Computed values

Compound & Space group & System & Theory & Remark & Result \\
\hline
ceria (CeO$_2$) & - & B interstitial defect (B$_\text{i}$) & DD-RSH-CAM & a lower state may be missing; this method missed its lab check on levels & zero phonon line (hole capture at charge +2) 3.00 eV; relaxation energy (hole capture at charge +2) 0.89 eV; mean phonon energy (hole capture at charge +2) 73 meV; classical barrier to nonradiative capture (hole capture at charge +2) 1.25 eV; emission peak if radiative (hole capture at charge +2) 2.11 eV; emission width at 300 K (hole capture at charge +2) 0.64 eV \\
Al$_4$Sb$_3$As & P$\bar{4}$3m, cubic & Hf dopant on an Al site (Hf$_\text{Al}$), ordered alloy & r²SCAN+rVV10 with HSE06 band edges + a polaron self-interaction correction & this method missed its lab check on levels & zero phonon line (hole capture at charge 0) 1.14 eV; relaxation energy (hole capture at charge 0) 0.08 eV; emission width at 300 K (hole capture at charge 0) 0.15 eV \\